Computed values

harmonic transition-state theory on r2SCAN+rVV10//rev-vdW-DF2 predicts that the reaction CH3CH2CH* → CH3CH2C* + H* on Ru(10-11) (remark: the same calculation in rev-vdW-DF2 missed its lab check on barriers) has a log10(k<sub>1</sub>/s⁻¹), forward step, T = 200 °C of 11.6, a log10(k<sub>1</sub>/s⁻¹), forward step, T = 300 °C of 11.9, a log10(k<sub>1</sub>/s⁻¹), forward step, T = 400 °C of 12.1 and a log10 of the reverse rate coefficient in s⁻¹ per surface site at 300 °C, for unit coverages of the reacting species of 2.2. harmonic transition-state theory on rev-vdW-DF2 predicts that the surface reaction CH<sub>3</sub>CHO_ads → CH<sub>3</sub>CO_ads + H_ads on single-crystal W(110) (remark: this method missed its lab check on barriers) has a log10(k<sub>1</sub>/s⁻¹), forward step, T = 200 °C of 11.8, a log10(k<sub>1</sub>/s⁻¹), forward step, T = 300 °C of 12.1, a log10(k<sub>1</sub>/s⁻¹), forward step, T = 400 °C of 12.3, a log10 of the reverse rate coefficient in s⁻¹ per surface site at 300 °C, for unit coverages of the reacting species of 5.1 and a log10 of the reactive sticking coefficient at 300 °C of 0.0. harmonic transition-state theory on optB88-vdW//rev-vdW-DF2 gives the reaction Ir(EtCp)(CO)2* → Ir(cyclo[C(CHCH3)CHCHCHCH])(CO)2* + H* on Ir(111) (remark: the same calculation in rev-vdW-DF2 missed its lab check on barriers) a log10(k<sub>1</sub>/s⁻¹), forward step, T = 200 °C of 8.5, a log10(k<sub>1</sub>/s⁻¹), forward step, T = 300 °C of 9.3, a log10(k<sub>1</sub>/s⁻¹), forward step, T = 400 °C of 9.9, a log10 of the reverse rate coefficient in s⁻¹ per surface site at 300 °C, for unit coverages of the reacting species of 4.2 and a log10 of the reactive sticking coefficient at 300 °C of 0.0. harmonic transition-state theory on r2SCAN+rVV10//rev-vdW-DF2 predicts that the reaction AlCpI2* → AlCpI* + I* on Al-terminated Al3Ta(110) (remark: the same calculation in rev-vdW-DF2 missed its lab check on barriers) has a log10(k<sub>1</sub>/s⁻¹), forward step, T = 200 °C of 9.7, a log10(k<sub>1</sub>/s⁻¹), forward step, T = 300 °C of 10.2, a log10(k<sub>1</sub>/s⁻¹), forward step, T = 400 °C of 10.5, a log10 of the reverse rate coefficient in s⁻¹ per surface site at 300 °C, for unit coverages of the reacting species of 12.4 and a log10 of the reactive sticking coefficient at 300 °C of 0.0. harmonic transition-state theory on RPBE//rev-vdW-DF2 gives H<sub>2</sub>O* → OH* + H* on O-precovered, Si-terminated tetragonal MoSi<sub>2</sub>(112) (12.1 O/nm²) (surface cell area 1.24 nm²) (remark: the surface itself rearranges; the layer has a lower arrangement that the search missed; may include a further rebuilding of the surface) a log10(k<sub>1</sub>/s⁻¹), forward step, T = 200 °C of 5.2, a log10(k<sub>1</sub>/s⁻¹), forward step, T = 300 °C of 6.5 and a log10(k<sub>1</sub>/s⁻¹), forward step, T = 400 °C of 7.4. harmonic transition-state theory on r2SCAN+rVV10//rev-vdW-DF2 predicts that Mo(NH)Cl<sub>3</sub>* → MoNCl<sub>3</sub>* + H* on the Mo/N-terminated β-Mo<sub>2</sub>N(001) surface (remark: the same calculation in rev-vdW-DF2 missed its lab check on barriers; the program warned about an electronic state) has a log10(k<sub>1</sub>/s⁻¹), forward step, T = 200 °C of 3.1, a log10(k<sub>1</sub>/s⁻¹), forward step, T = 300 °C of 4.9 and a log10(k<sub>1</sub>/s⁻¹), forward step, T = 400 °C of 6.1. harmonic transition-state theory on optB88-vdW//rev-vdW-DF2 predicts that the CH<sub>2</sub>CHCHCH<sub>2</sub> + O → CH<sub>2</sub>CHCCH<sub>2</sub> + OH reaction with all species adsorbed on Mo(110) (remark: the same calculation in rev-vdW-DF2 missed its lab check on barriers) has a lg(k<sub>f</sub>/s⁻¹) at 200 °C, site-normalised, unit coverages of -1.1, a lg(k<sub>f</sub>/s⁻¹) at 300 °C, site-normalised, unit coverages of 1.4, a lg(k<sub>f</sub>/s⁻¹) at 400 °C, site-normalised, unit coverages of 3.2 and a log10 of the reverse rate coefficient in s⁻¹ per surface site at 300 °C, for unit coverages of the reacting species of 6.3. harmonic transition-state theory on r2SCAN+rVV10//rev-vdW-DF2 gives the reaction Rh(CH3CH(CH2)CH3)(CO)2* + H* → Rh(CO)2* + CH3CH(CH3)CH3* on Al/Rh-terminated RhAl(110) (remark: the same calculation in rev-vdW-DF2 missed its lab check on barriers) a lg(k<sub>f</sub>/s⁻¹) at 200 °C, site-normalised, unit coverages of 5.1, a lg(k<sub>f</sub>/s⁻¹) at 300 °C, site-normalised, unit coverages of 6.5, a lg(k<sub>f</sub>/s⁻¹) at 400 °C, site-normalised, unit coverages of 7.5 and a log10 of the reverse rate coefficient in s⁻¹ per surface site at 300 °C, for unit coverages of the reacting species of 0.6. harmonic transition-state theory on RPBE//rev-vdW-DF2 predicts that the surface reaction CCCHO_ads → CCCO_ads + H_ads on single-crystal Rh(211) has a log10(k<sub>1</sub>/s⁻¹), forward step, T = 200 °C of 12.5, a log10(k<sub>1</sub>/s⁻¹), forward step, T = 300 °C of 12.6, a log10(k<sub>1</sub>/s⁻¹), forward step, T = 400 °C of 12.8 and a log10 of the reverse rate coefficient in s⁻¹ per surface site at 300 °C, for unit coverages of the reacting species of 5.3. harmonic transition-state theory on rev-vdW-DF2 predicts that CNC(CH2)NC(a) → CH2CNC(a) + CN(a) on the nickel (111) surface (remark: this method missed its lab check on barriers) has a log10(k<sub>1</sub>/s⁻¹), forward step, T = 200 °C of -1.5, a log10(k<sub>1</sub>/s⁻¹), forward step, T = 300 °C of 1.0, a log10(k<sub>1</sub>/s⁻¹), forward step, T = 400 °C of 2.8 and a log10 of the reverse rate coefficient in s⁻¹ per surface site at 300 °C, for unit coverages of the reacting species of 7.0. harmonic transition-state theory on RPBE//rev-vdW-DF2 predicts that the elementary step *SiN → *N + *Si on the Al-terminated (100) surface of RuAl has a log10(k<sub>1</sub>/s⁻¹), forward step, T = 200 °C of -1.8, a log10(k<sub>1</sub>/s⁻¹), forward step, T = 300 °C of 0.8, a log10(k<sub>1</sub>/s⁻¹), forward step, T = 400 °C of 2.6 and a log10 of the reverse rate coefficient in s⁻¹ per surface site at 300 °C, for unit coverages of the reacting species of 0.2. harmonic transition-state theory on RPBE//rev-vdW-DF2 gives the reaction CH3CH2O* → CH3CHO* + H* on Co(0001) a log10(k<sub>1</sub>/s⁻¹), forward step, T = 200 °C of 3.4, a log10(k<sub>1</sub>/s⁻¹), forward step, T = 300 °C of 5.0, a log10(k<sub>1</sub>/s⁻¹), forward step, T = 400 °C of 6.2 and a log10 of the reverse rate coefficient in s⁻¹ per surface site at 300 °C, for unit coverages of the reacting species of 8.7. harmonic transition-state theory on rev-vdW-DF2 gives the reaction Ta(NH2)Cl5* → TaCl5* + NH2* on N-terminated ε-TaN(10-11) (remark: this method missed its lab check on barriers; further bonds break past the saddle) a log10(k<sub>1</sub>/s⁻¹), forward step, T = 200 °C of 8.2, a log10(k<sub>1</sub>/s⁻¹), forward step, T = 300 °C of 9.2, a log10(k<sub>1</sub>/s⁻¹), forward step, T = 400 °C of 9.9 and a log10 of the reverse rate coefficient in s⁻¹ per surface site at 300 °C, for unit coverages of the reacting species of -12.7. harmonic transition-state theory on optB88-vdW//rev-vdW-DF2 predicts that the reaction NH* + O* → OH* + N* on Al-terminated Al3Ti(110) (remark: the same calculation in rev-vdW-DF2 missed its lab check on barriers) has a lg(k<sub>f</sub>/s⁻¹) at 200 °C, site-normalised, unit coverages of 0.8, a lg(k<sub>f</sub>/s⁻¹) at 300 °C, site-normalised, unit coverages of 3.1, a lg(k<sub>f</sub>/s⁻¹) at 400 °C, site-normalised, unit coverages of 4.7 and a log10 of the reverse rate coefficient in s⁻¹ per surface site at 300 °C, for unit coverages of the reacting species of 13.1. harmonic transition-state theory on RPBE//rev-vdW-DF2 gives cleavage of hydrogen from surface-bound HCHO, with HCO and H both staying adsorbed, on NiSi<sub>2</sub>(111) terminated by silicon a log10(k<sub>1</sub>/s⁻¹), forward step, T = 200 °C of -1.0, a log10(k<sub>1</sub>/s⁻¹), forward step, T = 300 °C of 1.4, a log10(k<sub>1</sub>/s⁻¹), forward step, T = 400 °C of 3.1, a log10 of the reverse rate coefficient in s⁻¹ per surface site at 300 °C, for unit coverages of the reacting species of 6.0 and a log10 of the reactive sticking coefficient at 300 °C of -8.6. harmonic transition-state theory on r2SCAN+rVV10//rev-vdW-DF2 gives the reaction SiCl2I* → SiCl2* + I* on Si-terminated PtSi(011) (axes b < a < c) (remark: the same calculation in rev-vdW-DF2 missed its lab check on barriers) a log10(k<sub>1</sub>/s⁻¹), forward step, T = 200 °C of 10.6, a log10(k<sub>1</sub>/s⁻¹), forward step, T = 300 °C of 11.0, a log10(k<sub>1</sub>/s⁻¹), forward step, T = 400 °C of 11.2 and a log10 of the reverse rate coefficient in s⁻¹ per surface site at 300 °C, for unit coverages of the reacting species of 7.2. harmonic transition-state theory on rev-vdW-DF2 predicts that the elementary step CCN* → CN* + C* on CoSi(100) with mixed Co/Si termination (remark: this method missed its lab check on barriers) has a log10(k<sub>1</sub>/s⁻¹), forward step, T = 200 °C of -4.0, a log10(k<sub>1</sub>/s⁻¹), forward step, T = 300 °C of -0.9 and a log10(k<sub>1</sub>/s⁻¹), forward step, T = 400 °C of 1.3. harmonic transition-state theory on optB88-vdW//rev-vdW-DF2 gives the elementary step CCCCC* → CCCC* + C* on CoSi<sub>2</sub>(111) with Si termination (remark: the same calculation in rev-vdW-DF2 missed its lab check on barriers; the surface itself rearranges; the barrier may be far too high, as the path may not begin at the reactant's lowest pose) a log10(k<sub>1</sub>/s⁻¹), forward step, T = 200 °C of -2.9, a log10(k<sub>1</sub>/s⁻¹), forward step, T = 300 °C of -0.1, a log10(k<sub>1</sub>/s⁻¹), forward step, T = 400 °C of 1.9 and a log10 of the reverse rate coefficient in s⁻¹ per surface site at 300 °C, for unit coverages of the reacting species of 9.5. harmonic transition-state theory on optB88-vdW//rev-vdW-DF2 predicts that the surface reaction CH<sub>3</sub>_ads → CH<sub>2</sub>_ads + H_ads on single-crystal Pt(111) (remark: the same calculation in rev-vdW-DF2 missed its lab check on barriers) has a log10(k<sub>1</sub>/s⁻¹), forward step, T = 200 °C of 4.2, a log10(k<sub>1</sub>/s⁻¹), forward step, T = 300 °C of 5.6, a log10(k<sub>1</sub>/s⁻¹), forward step, T = 400 °C of 6.5 and a log10 of the reverse rate coefficient in s⁻¹ per surface site at 300 °C, for unit coverages of the reacting species of 7.4. harmonic transition-state theory on rev-vdW-DF2 gives the reaction Ti(N(CH3)2)2(NH3)* → Ti(HN(CH3)2)(N(CH3)2)(NH2)* on N/Ti-terminated TiN(100) (remark: this method missed its lab check on barriers) a log10(k<sub>1</sub>/s⁻¹), forward step, T = 200 °C of 4.5, a log10(k<sub>1</sub>/s⁻¹), forward step, T = 300 °C of 6.0, a log10(k<sub>1</sub>/s⁻¹), forward step, T = 400 °C of 7.1 and a log10 of the reverse rate constant in s⁻¹ at 300 °C of 6.1. harmonic transition-state theory on r2SCAN+rVV10//rev-vdW-DF2 gives the reaction (Cp)* → cyclo[CCHCHCHCH]* + H* on Al-terminated γ-TiAl(110) (remark: the same calculation in rev-vdW-DF2 missed its lab check on barriers; the slab's lower magnetic state isn't used) a log10(k<sub>1</sub>/s⁻¹), forward step, T = 200 °C of 3.2, a log10(k<sub>1</sub>/s⁻¹), forward step, T = 300 °C of 4.9, a log10(k<sub>1</sub>/s⁻¹), forward step, T = 400 °C of 6.0 and a log10 of the reverse rate coefficient in s⁻¹ per surface site at 300 °C, for unit coverages of the reacting species of 3.9. harmonic transition-state theory on optB88-vdW//rev-vdW-DF2 predicts that the reaction H2O* + I* → HI* + OH* on Si-terminated TaSi2(10-12) (remark: the same calculation in rev-vdW-DF2 missed its lab check on barriers; the surface itself rearranges) has a lg(k<sub>f</sub>/s⁻¹) at 200 °C, site-normalised, unit coverages of 4.6, a lg(k<sub>f</sub>/s⁻¹) at 300 °C, site-normalised, unit coverages of 5.9 and a lg(k<sub>f</sub>/s⁻¹) at 400 °C, site-normalised, unit coverages of 6.8. harmonic transition-state theory on RPBE//rev-vdW-DF2 gives the reaction Si3H8* → SiH3SiH2SiH2* + H* on Ru/Si-terminated CsCl-type RuSi(110) (remark: an adsorbate has partly split; the surface itself rearranges; it probably has a faster way to split) a log10(k<sub>1</sub>/s⁻¹), forward step, T = 200 °C of 4.5, a log10(k<sub>1</sub>/s⁻¹), forward step, T = 300 °C of 5.8, a log10(k<sub>1</sub>/s⁻¹), forward step, T = 400 °C of 6.8 and a log10 of the reverse rate coefficient in s⁻¹ per surface site at 300 °C, for unit coverages of the reacting species of 6.4. harmonic transition-state theory on optB88-vdW//rev-vdW-DF2 gives the reaction HCO* → CH* + O* on Si-terminated Mo3Si(110) (remark: the same calculation in rev-vdW-DF2 missed its lab check on barriers) a log10(k<sub>1</sub>/s⁻¹), forward step, T = 200 °C of 9.0, a log10(k<sub>1</sub>/s⁻¹), forward step, T = 300 °C of 9.7, a log10(k<sub>1</sub>/s⁻¹), forward step, T = 400 °C of 10.2 and a log10 of the reverse rate coefficient in s⁻¹ per surface site at 300 °C, for unit coverages of the reacting species of 1.6.